Computed values

FeCoSi (P63/mmc) by LDA → net magnetization 0.6 Bohr magnetons per atom
L12 Ni₃Si, +2% biaxial strain in the (110) plane, other dimensions held by HSE06 → theoretical Eg 0.0 eV [lab value: unstrained Ni3Si (Pm-3m): band gap = 0 eV (metallic, no gap)]
NiFe₂ (Cmcm, orthorhombic) by PBEsol+DMFT → theoretical Eg 0.0 eV
Sc₂Se₃ (Pnma, orthorhombic) by vdW-DF3-opt2 → atomic volume 21 Å3/atom
TiAs₂O₆F₂ (P-3m1, trigonal) by HSE06+D3 → average electron effective mass 0.97 m0
As₂S₃ (P-1, triclinic) by MS-B86bl → theoretical Eg 2.3 eV [lab value: As2S3 (amorphous): optical gap = 2.26 eV (298 K, photon energy where absorption coefficient is 100 cm-1)]
Co2Ni (Pnma) by vdW-DF-C09 → net magnetization 1.3 Bohr magnetons per atom
ZnSr₂F₆ (I4/mmm, tetragonal) by HSE06 → a 4.013 angstrom, lattice parameter c 15.70 angstrom, mass density 4.659 g/cm3, average nearest-neighbor distance 2.199 angstrom
ZnHgMg₂SeTe₃ (Amm2, orthorhombic) by PBEsol → average electron effective mass 0.07 m0
PdTi₅ (P4/mmm, tetragonal), -0.8% uniaxial strain along [001] by r2SCAN → N(E) within ~0.2 eV of EF 1.180 states/eV per atom, E_strained − E_unstrained 0.413 meV atom⁻¹, tension-positive uniaxial stress -0.552 GPa
ordered Cd₀.₄Hg₀.₆S (R3m, rhombohedral), +2.4% uniaxial strain along [1-100], other dimensions held by SOGGA → theoretical Eg 0.0 eV
Zn₅CdMgO₇ (R3m, rhombohedral), at 2.5 GPa by mBEEF (remark: doubtful: the differences between the cells may be largely numerical noise or rounding) → atomic volume 12 Å3/atom
Lu3CuGeS7 (P63), at 5 GPa by MACE-MPA-0+D3(BJ) (machine-learned potential) → atomic volume 18 Å3/atom
TaLiS₃ (Pnma, orthorhombic), +3% biaxial strain in the (010) plane, other dimensions held by HSE06 → theoretical Eg 1.7 eV
ZrTi₅VN₇ (R3m, rhombohedral) by SevenNet-l3i5 (machine-learned potential) → lowest zone-center optical phonon frequency (negative if imaginary) 82.10 cm-1
brownmillerite Fe₂Sr₂O₅ (Pbcm, orthorhombic), +0.8% uniaxial strain along [010] by r2SCAN → longest O–neighbour distance in the first coordination sphere 1.966 angstrom, mean lateral strain ε_lat -0.223 %